compound; system; theory; remark; result
decomposition of *HCOOH to *HCO and *OH on CH2CHCH2-modified Rh(111) (CH2CHCH2 coverage 3.0 nm⁻²); in-plane cell area 1.01 nm²; harmonic transition-state theory on RPBE//rev-vdW-DF2; the reactant is unbound in this method, so this means little; "log10 of the forward rate constant in s⁻¹ (200 °C) 4.9; log10 of the forward rate constant in s⁻¹ (300 °C) 6.1; log10 of the forward rate constant in s⁻¹ (400 °C) 7.0"
reaction Ni(CH2CHCH2)(Cp)* → Ni(cyclo[CCHCHCHCH])(CH2CHCH2)* + H* on Si-terminated NiSi2(111) precovered with 2.6 N(CH3)2 per nm²; in-plane cell area 1.15 nm²; harmonic transition-state theory on r2SCAN+rVV10//rev-vdW-DF2; "the same calculation in rev-vdW-DF2 missed its lab check on clean surfaces' barriers; may be too fast, as any rise to the separated fragments isn't counted"; "log10 of the forward rate constant in s⁻¹ (200 °C) 1.7; log10 of the forward rate constant in s⁻¹ (300 °C) 3.7; log10 of the forward rate constant in s⁻¹ (400 °C) 5.1; log10 of the reaction probability per collision from the gas (300 °C, if the layer doesn't block it) -2.6"
the reaction CCHCH2CHCCHCHC* → CCHCHCHCCHCHC* + H* on Pt(111); -; harmonic transition-state theory on optB88-vdW//rev-vdW-DF2; the same calculation in rev-vdW-DF2 missed its lab check on barriers; "log10 of the forward rate constant in s⁻¹ (200 °C) 3.1; log10 of the forward rate constant in s⁻¹ (300 °C) 4.9; log10 of the forward rate constant in s⁻¹ (400 °C) 6.2; log10 of the backward rate constant in s⁻¹ (300 °C, per site at unit coverages) 5.2"
the reaction Hf(MeCp)2(NH3)* → Hf(MeCp)2(NH2)* + H* on Hf/N-terminated HfN(100); -; harmonic transition-state theory on r2SCAN+rVV10//rev-vdW-DF2; the same calculation in rev-vdW-DF2 missed its lab check on barriers; "log10 of the forward rate constant in s⁻¹ (200 °C) 8.8; log10 of the forward rate constant in s⁻¹ (300 °C) 9.6; log10 of the forward rate constant in s⁻¹ (400 °C) 10.1; log10 of the backward rate constant in s⁻¹ (300 °C, per site at unit coverages) -10.3"
the reaction CH3CH2CH2* → CH3CHCH2* + H* on Al-terminated D023-ZrAl3(110); -; harmonic transition-state theory on r2SCAN+rVV10//rev-vdW-DF2; the same calculation in rev-vdW-DF2 missed its lab check on barriers; "log10 of the forward rate constant in s⁻¹ (200 °C) 3.0; log10 of the forward rate constant in s⁻¹ (300 °C) 4.8; log10 of the forward rate constant in s⁻¹ (400 °C) 6.0; log10 of the backward rate constant in s⁻¹ (300 °C, per site at unit coverages) 5.5"
the reaction cyclo[CH(SiCl3)CHCHCHCH]* → cyclo[CH(SiCl2)CHCHCHCH]* + Cl* on Si/Ti-terminated C54-TiSi2(131) (axes a < b < c); -; harmonic transition-state theory on optB88-vdW//rev-vdW-DF2; the same calculation in rev-vdW-DF2 missed its lab check on barriers; "log10 of the forward rate constant in s⁻¹ (200 °C) 7.6; log10 of the forward rate constant in s⁻¹ (300 °C) 8.4; log10 of the forward rate constant in s⁻¹ (400 °C) 9.0; log10 of the backward rate constant in s⁻¹ (300 °C, per site at unit coverages) -10.0; log10 of the reaction probability per collision from the gas (300 °C) 0.0"
reaction MoH2Cp2* → MoH2(Cp)* + (Cp)* on Mo(111); -; harmonic transition-state theory on RPBE//rev-vdW-DF2; "an adsorbate's ring lies on the surface, and has nearly left its metal; the barrier may be far too high, as the path may not begin at the reactant's lowest pose; it probably has a faster way to split; no saddle, as the path falls straight to the products"; "log10 of the forward rate constant in s⁻¹ (200 °C) 1.4; log10 of the forward rate constant in s⁻¹ (300 °C) 3.6; log10 of the forward rate constant in s⁻¹ (400 °C) 5.1"
the reaction Si2Cl6* → SiCl2SiCl3* + Cl* on Si-terminated NbSi2(10-12) precovered with 3.9 CH3O per nm²; 1.53 nm² cell; harmonic transition-state theory on optB88-vdW//rev-vdW-DF2; "the same calculation in rev-vdW-DF2 missed its lab check on clean surfaces' barriers; the surface itself rearranges; the layer rearranges into a higher form than its reference, and a lower one may exist; an adsorbed state may be short-lived; may be too fast, as any rise to the separated fragments isn't counted"; "log10 of the forward rate constant in s⁻¹ (200 °C) 5.9; log10 of the forward rate constant in s⁻¹ (300 °C) 7.1; log10 of the forward rate constant in s⁻¹ (400 °C) 7.9"
the reaction SiH3N(CH3)2* → N(CH3)2* + SiH3* on Si-terminated CoSi2(111) precovered with 4.0 (Cp) per nm²; 1.49 nm² cell; harmonic transition-state theory on r2SCAN+rVV10//rev-vdW-DF2; "the same calculation in rev-vdW-DF2 missed its lab check on clean surfaces' barriers; an adsorbed state may be short-lived; the layer has a lower arrangement that the search missed; the barrier may be too high, as the path starts above the reactants' lowest state; the barrier may be too low, as DFT didn't follow the whole path; may be too fast, as any rise to the separated fragments isn't counted"; "log10 of the forward rate constant in s⁻¹ (200 °C) -11.4; log10 of the forward rate constant in s⁻¹ (300 °C) -7.2; log10 of the forward rate constant in s⁻¹ (400 °C) -4.2"
reaction Ni(EtCp)2* → Ni(EtCp)* + (EtCp)* on Ni/Si-terminated NiSi(111) precovered with 3.9 CH3 per nm²; in-plane cell area 1.54 nm²; harmonic transition-state theory on r2SCAN+rVV10//rev-vdW-DF2; "the same calculation in rev-vdW-DF2 missed its lab check on clean surfaces' barriers; a lower path may have been missed; DFT didn't follow the whole path; may be too fast, as any rise to the separated fragments isn't counted"; "log10 of the forward rate constant in s⁻¹ (200 °C) 2.6; log10 of the forward rate constant in s⁻¹ (300 °C) 4.4; log10 of the forward rate constant in s⁻¹ (400 °C) 5.6"
reaction Al(N(CH3)2)(Me-amd)* → Al(Me-amd)* + N(CH3)2* on Al/Cu-terminated θ-CuAl2(101); Me-amd: N,N'-dimethylacetamidinate; harmonic transition-state theory on r2SCAN+rVV10//rev-vdW-DF2; the same calculation in rev-vdW-DF2 missed its lab check on barriers; "log10 of the forward rate constant in s⁻¹ (200 °C) 4.9; log10 of the forward rate constant in s⁻¹ (300 °C) 6.4; log10 of the forward rate constant in s⁻¹ (400 °C) 7.5; log10 of the backward rate constant in s⁻¹ (300 °C, per site at unit coverages) 8.1"
reaction Ir(CH2CHCHCH2)(Cp)* → Ir(cyclo[CCHCHCHCH])(CH2CHCHCH2)* + H* on Ir(111) precovered with 7.4 O per nm²; in-plane cell area 1.61 nm²; harmonic transition-state theory on r2SCAN+rVV10//rev-vdW-DF2; "the same calculation in rev-vdW-DF2 missed its lab check on clean surfaces' barriers; may be too fast, as any rise to the separated fragments isn't counted"; "log10 of the forward rate constant in s⁻¹ (200 °C) 9.6; log10 of the forward rate constant in s⁻¹ (300 °C) 10.3; log10 of the forward rate constant in s⁻¹ (400 °C) 10.9"
dissociation of Ti(N(CH3)2)Cl2* into TiCl2* and N(CH3)2* on Si/Ti-terminated Ti5Si3(0001); -; harmonic transition-state theory on RPBE//rev-vdW-DF2; the program warned about an electronic state; "log10 of the forward rate constant in s⁻¹ (200 °C) 6.9; log10 of the forward rate constant in s⁻¹ (300 °C) 7.9; log10 of the forward rate constant in s⁻¹ (400 °C) 8.6; log10 of the backward rate constant in s⁻¹ (300 °C, per site at unit coverages) 10.2"
reaction Ru(CH3)Cp(CO)2* + O* → Ru(cyclo[CCHCHCHCH])(CH3)(CO)2* + OH* on Ru(0001) precovered with 10.1 O per nm²; in-plane cell area 1.59 nm²; harmonic transition-state theory on r2SCAN+rVV10//rev-vdW-DF2; "the same calculation in rev-vdW-DF2 missed its lab check on clean surfaces' barriers; may be too fast, as any rise to the separated fragments isn't counted"; "log10 of the forward rate constant in s⁻¹ (200 °C, per site at unit coverages) -1.4; log10 of the forward rate constant in s⁻¹ (300 °C, per site at unit coverages) 1.5; log10 of the forward rate constant in s⁻¹ (400 °C, per site at unit coverages) 3.6"
the reaction CH* → C* + H* on Sc/Si-terminated ScSi(010) (axes c < a < b); -; harmonic transition-state theory on optB88-vdW//rev-vdW-DF2; the same calculation in rev-vdW-DF2 missed its lab check on barriers; "log10 of the forward rate constant in s⁻¹ (200 °C) 1.2; log10 of the forward rate constant in s⁻¹ (300 °C) 3.2; log10 of the forward rate constant in s⁻¹ (400 °C) 4.7; log10 of the backward rate constant in s⁻¹ (300 °C, per site at unit coverages) 7.2"
SiH3–Cl bond-breaking step SiH3Cl* → SiH3* + Cl* on Ni-terminated δ-Ni2Si(100) (b < a < c) with 13.4 Si nm⁻² preadsorbed; in-plane cell area 1.05 nm²; harmonic transition-state theory on r2SCAN+rVV10//rev-vdW-DF2; the same calculation in rev-vdW-DF2 missed its lab check on clean surfaces' barriers; "log10 of the forward rate constant in s⁻¹ (200 °C) 6.2; log10 of the forward rate constant in s⁻¹ (300 °C) 7.2; log10 of the forward rate constant in s⁻¹ (400 °C) 7.9; log10 of the reaction probability per collision from the gas (300 °C) -4.5"
Al(CH3)2Cl* → Al(CH3)2* + Cl* on Al/Ir-terminated IrAl(110) with 7.8 preadsorbed CH3 per nm²; in-plane cell area 1.02 nm²; harmonic transition-state theory on optB88-vdW//rev-vdW-DF2; "the same calculation in rev-vdW-DF2 missed its lab check on clean surfaces' barriers; the surface itself rearranges; the layer rearranges into a higher form than its reference, and a lower one may exist; may be too fast, as any rise to the separated fragments isn't counted"; "log10 of the forward rate constant in s⁻¹ (200 °C) -15.8; log10 of the forward rate constant in s⁻¹ (300 °C) -11.2; log10 of the forward rate constant in s⁻¹ (400 °C) -8.0; log10 of the reaction probability per collision from the gas (300 °C, if the layer doesn't block it) -22.9"
reaction dmap* → CH3CHCH2N(CH3)CH3* + O* on Al-terminated Ni2Al3(10-11); dmap: 1-dimethylamino-2-propoxide; harmonic transition-state theory on rev-vdW-DF2; this method missed its lab check on barriers; "log10 of the forward rate constant in s⁻¹ (200 °C) 1.2; log10 of the forward rate constant in s⁻¹ (300 °C) 3.4; log10 of the forward rate constant in s⁻¹ (400 °C) 4.9; log10 of the backward rate constant in s⁻¹ (300 °C, per site at unit coverages) -11.1"
reaction SiH2Cl2* → SiH2Cl* + Cl* on Si-terminated PtSi(011) (axes b < a < c) precovered with 3.8 CH2CHCH2 per nm²; in-plane cell area 1.58 nm²; harmonic transition-state theory on r2SCAN+rVV10//rev-vdW-DF2; "the same calculation in rev-vdW-DF2 missed its lab check on clean surfaces' barriers; the barrier may be too high, as the path starts above the reactants' lowest state; the layer rearranges into a higher form than its reference, and a lower one may exist"; "log10 of the forward rate constant in s⁻¹ (200 °C) -1.8; log10 of the forward rate constant in s⁻¹ (300 °C) 0.5; log10 of the forward rate constant in s⁻¹ (400 °C) 2.2; log10 of the backward rate constant in s⁻¹ (300 °C, per site at unit coverages) -4.3; log10 of the reaction probability per collision from the gas (300 °C, if the layer doesn't block it) -11.6"
SiH3CH3* → SiH2CH3* + H* on Cl-precovered, Si-terminated tetragonal WSi2(112) (8.0 Cl/nm²); in-plane cell area 1.24 nm²; harmonic transition-state theory on RPBE//rev-vdW-DF2; "the surface itself rearranges; the layer rearranges into a lower form than its reference; the layer has a lower arrangement that the search missed; counts from the reactant's rearranged layer; the top may be too high, as its layer is in a higher form than the reactant's; may include a further rebuilding of the surface; the reactant is unbound in this method, so this means little"; "log10 of the forward rate constant in s⁻¹ (200 °C) -16.7; log10 of the forward rate constant in s⁻¹ (300 °C) -11.8; log10 of the forward rate constant in s⁻¹ (400 °C) -8.4"
the reaction Al(CH3CH(CH2)CH3)2* → Al(CH3CH(CH2)CH3)* + CH3CH(CH2)CH3* on Al/Ru-terminated RuAl(110); -; harmonic transition-state theory on rev-vdW-DF2; this method missed its lab check on barriers; "log10 of the forward rate constant in s⁻¹ (200 °C) 10.6; log10 of the forward rate constant in s⁻¹ (300 °C) 10.9; log10 of the forward rate constant in s⁻¹ (400 °C) 11.1; log10 of the backward rate constant in s⁻¹ (300 °C, per site at unit coverages) 7.8"
reaction Al(iPr-amd)(C2H5)2* → Al(iPr-amd)(C2H5)* + C2H5* on Al-terminated NiAl(100); iPr-amd: N,N'-diisopropylacetamidinate; harmonic transition-state theory on rev-vdW-DF2; "this method missed its lab check on barriers; a bond is so stretched that an adsorbate may be little more than its pieces"; "log10 of the forward rate constant in s⁻¹ (200 °C) 9.3; log10 of the forward rate constant in s⁻¹ (300 °C) 9.9; log10 of the forward rate constant in s⁻¹ (400 °C) 10.3"
conversion of adsorbed MoO2Br2 and adsorbed SiH3 into adsorbed MoO2Br and adsorbed SiH3Br on Si-terminated Mo5Si3(110); -; harmonic transition-state theory on optB88-vdW//rev-vdW-DF2; "the same calculation in rev-vdW-DF2 missed its lab check on barriers; a much lower path may exist; further bonds break past the saddle"; "log10 of the forward rate constant in s⁻¹ (200 °C, per site at unit coverages) -7.2; log10 of the forward rate constant in s⁻¹ (300 °C, per site at unit coverages) -3.5; log10 of the forward rate constant in s⁻¹ (400 °C, per site at unit coverages) -1.0; log10 of the backward rate constant in s⁻¹ (300 °C, per site at unit coverages) -1.8"
the reaction Mo(CO)5* → Mo(CO)4* + CO* on Mo/N-terminated β-Mo2N(001); -; harmonic transition-state theory on optB88-vdW//rev-vdW-DF2; "the same calculation in rev-vdW-DF2 missed its lab check on barriers; only an estimate, as no saddle converged"; "log10 of the forward rate constant in s⁻¹ (200 °C) 11.3; log10 of the forward rate constant in s⁻¹ (300 °C) 11.5; log10 of the forward rate constant in s⁻¹ (400 °C) 11.6"
the reaction HfCp2Cl2* + SiH3* → HfCp2Cl* + SiH3Cl* on Si-terminated HfSi(210) (axes b < c < a); -; harmonic transition-state theory on rev-vdW-DF2; "this method missed its lab check on barriers; only an estimate, as no saddle converged"; "log10 of the forward rate constant in s⁻¹ (200 °C, per site at unit coverages) -0.5; log10 of the forward rate constant in s⁻¹ (300 °C, per site at unit coverages) 1.7; log10 of the forward rate constant in s⁻¹ (400 °C, per site at unit coverages) 3.2; log10 of the backward rate constant in s⁻¹ (300 °C, per site at unit coverages) 5.3"
reaction SiI* + H* → HI* + Si* on Mo/Si-terminated tetragonal MoSi2(110); -; harmonic transition-state theory on RPBE//rev-vdW-DF2; no saddle was found on the path; "log10 of the forward rate constant in s⁻¹ (200 °C, per site at unit coverages) 2.1; log10 of the forward rate constant in s⁻¹ (300 °C, per site at unit coverages) 4.2; log10 of the forward rate constant in s⁻¹ (400 °C, per site at unit coverages) 5.7; log10 of the backward rate constant in s⁻¹ (300 °C, per site at unit coverages) 11.1"